r2SCAN predicts that NbGaAlGe [I4̄m2] has a bulk modulus of 134 GPa. r2SCAN predicts that the (151) surface of Mg2VB5 [Cmcm] has a work function of 3.93 eV. r2SCAN predicts that Sc2VRe3 [R-3m] has a formation energy of -0.35 eV/atom. r²SCAN+U predicts that CsRb₃Mg₂V₂F₁₂ [P6₃/mmc] has a net magnetic moment of 0.00 μB/atom. r2SCAN predicts that Y₂GeSi [P2₁/m] has a bulk modulus of 89 GPa. r²SCAN+rVV10 gives the (01-11) surface of BAsO3 [P-3] a surface energy of 0.20 J/m2. r2SCAN predicts that Ni₈Zn₆SnGe(001) surface [C2/m] (slab: large) has an adsorption energy of H by r2SCAN of -0.31 eV, an adsorption energy of O by r2SCAN of 0.88 eV and an adsorption energy of H less that of O by r2SCAN of -1.20 eV. r²SCAN+rVV10 gives LaBr₂ [P3̄m1] (remark: the magnetic order is undecided) a net magnetic moment of 0.00 μB/atom. r2SCAN gives Sr₄CaO₅ [P2/m] a net magnetic moment of 0.00 μB/atom. r²SCAN+rVV10 predicts that KNbSe₂(010) surface [Cm] has an ionization energy of 3.37 eV. r2SCAN gives BeAl₄B₂O₁₀ [Pc] a shear modulus of 137 GPa and a Young's modulus of 332 GPa. r2SCAN gives Sc₃CO₂ [Immm] a formation energy of -2.56 eV/atom.